Crystal, Space group, System, Method, Remark, net spin magnetisation per cell [Bohr magnetons], Largest on-site spin moment [Bohr magnetons]
rhombohedral NbTaLi₂O₆, R3, "Mn replacing Li (Mn_Li) (site 1 of 2), 1 in every 8 substituted", DFT (LDA), "doubtful: the moment doesn't fit the electron count, so bands are partly filled on this k-mesh", 5.22, 4.092
hexagonal boron nitride (BN), P-6m2, "neutral N monovacancy (V_N) (site 2 of 2), supercell of 36 atoms", rev-vdW-DF2, -, 0.999, 0.095
tetragonal sodium octafluoroprotactinate(V) (Na₃PaF₈), I4/mmm, "neutral F monovacancy (V_F), supercell of 24 atoms", DFT-r2SCAN, -, 1, 0.542
CaCeZr2O7, Imma, "La substituting for Zr (site 2 of 2), 1 in 8", DFT-PBE, -, 1, 0.236
cubic In₄As₃P, P-43m, "Ge replacing P (Ge_P), 1 in every 4 substituted", DFT-PBE, doubtful, 0.449, 0.042
zircon-type lanthanum vanadate, -, "N replacing O (N_O), with 4.17% nitrogen", DFT-PBEsol, -, 1, 0.496
cubic yttrium antimonide (YSb), F-43m, "Zr replacing Y (Zr_Y), 1 in every 16 substituted", DFT-r2SCAN, doubtful, 0.496, 0.064
triclinic AlGa₃InAs₅, P1, "neutral Ga-on-As antisite defect (Ga_As) (next to 1 Al, 2 Ga and 1 In), supercell of 30 atoms", PBE+D3, -, 0.002, 0.000